First-principles data

| formula | space group | system | functional | distance from the Ce atom to its nearest neighbour, C (charge +2) [Å] | displacement of the Ce atom from the lattice site (charge +2) [Å] | distance from the Ce atom to its nearest neighbour, C (charge +1) [Å] | displacement of the Ce atom from the lattice site (charge +1) [Å] | distance from the Ce atom to its nearest neighbour, C (charge 0) [Å] | displacement of the Ce atom from the lattice site (charge 0) [Å] |
|---|---|---|---|---|---|---|---|---|---|
| C | Fd-3m, No. 227 | substitutional Ce dopant (Ce_C) | DFT-HSE06 | 1.84 | 0.34 | 1.89 | 0.24 | 1.97 | 0.05 |